Simulation summary

With r²SCAN, we obtain for the Th-Au-Pb compound ThAuPb (F-43m, no. 216) a volume of 28.5 Å³/atom. Calculations on ThIrGe3 (I4mm) with r2SCAN+rVV10 yield a volume of 19.3 Å³/atom. With GGA-PBE, we obtain for BaLa4Sb2 (barium lanthanum antimonide) (P4/mmm, no. 123) a volume of 37.1 Å³/atom. With r²SCAN, we obtain for dibarium silicide (Pnma, no. 62) a volume of 38.6 Å³/atom. Calculations on Pa2NiGa4Te2 (I4/mmm) with r²SCAN yield a volume of 21.7 Å³/atom. With r²SCAN, we obtain for AsScTe2Th (Cmcm, no. 63) a volume of 28.6 Å³/atom. Calculations on Ti2NbMoCu2 (P4mm) with r²SCAN yield a volume of 15.0 Å³/atom. With r²SCAN, we obtain for K3O7Si2Y (P63/mmc, no. 194) a volume of 15.7 Å³/atom.